First-principles data

We ran RPBE on r²SCAN+rVV10 geometries on a short-circuited TiN(111)/HfO2(001)/TiN(111) capacitor with a polar Pca2_1 film and Ti-terminated electrodes (8 cation planes thick, rock-salt TiN strained to fit the film, abrupt single-domain model, polarization counted from cubic fluorite, polarized from bottom to top, with one O moved from the film's outermost layer into the electrode at the top interface, one per 79 Å², neutral cell) (remark: the same calculation in r2SCAN+rVV10 missed its lab check; an electrode reconstructed; the defect may be spread over several sites) and found that its energy change on moving that oxygen atom into the electrode is 0.22 eV.
When a ferroelectric Pca2_1 Hf0.5Zr0.5O2(001) film sandwiched between Ti(0001) electrodes under short-circuit conditions (8 cation planes thick, ordered alloy, hcp Ti strained to fit the film, abrupt single-domain model, polarization counted from cubic fluorite, polarized from bottom to top, with one O moved from the film's outermost layer into the electrode at the top interface, one per 79 Å², neutral cell) is calculated with LDA on r²SCAN+rVV10 geometries (remark: the same calculation in r2SCAN+rVV10 missed its lab check; the film became distorted at an interface), the energy change on moving that oxygen atom into the electrode is -0.94 eV.